First-principles data

wurtzite GaN (P63mc), Al on Ga's site next to Be on Ga's site, charge 0, spin 1/2, about Cs symmetry, nucleus: Ga with 4 N at 1.93 to 1.95 Å, 1.94 Å from the atom with the most spin, mean of 2 alike by r²SCAN on HSE06 geometries (remark: the isotropic part lacks core polarization; in a test radical the isotropic part was over 25% off the all-electron value) -> isotropic hyperfine parameter a(⁶⁹Ga) -96.4 MHz, ⁶⁹Ga anisotropic hyperfine parameter b (A∥ = a + 2b) -0.32 MHz